Computed values

formula  system  method  remark  (+2/0) charge transition level above the VBM of 4H-SiC [eV]
one C atom replacing Si in the vicinity of the SiO2/4H-SiC(11-20) interface  d = 0.6 Å from interface 2 into a-SiO2, first shell 1 C / 3 O  TASK  one site in one model; the same calculation in HSE06 missed its lab check  0.07